Calculated properties

Within PBEsol+SOC, delafossite SmCuO2(11-20) (3.6-Å-thick slab) is found to have a surface energy of 0.76 J/m2. Within r2SCAN+D3(BJ), Cs2MoOF5(100) (space group I4mm, #107) (6.4-Å-thick slab) (remark: doubtful: it includes the strain energy of another functional's geometry) is found to have a surface energy of 0.18 J/m2. tetragonal copper cadmium germanium selenide(100) (14.3-Å-thick slab) was studied in r2SCAN, where its surface energy equals 0.70 J/m2. Within rigid-ion Morse (force field), the (110) facet of alumina (Al2O3) (space group C2/c, #15) (9.3-Å-thick slab) is found to have a surface energy of 1.94 J/m2. When Al2O3 (phase not stated) is measured, the mean surface energy is 0.905 J/m² (face).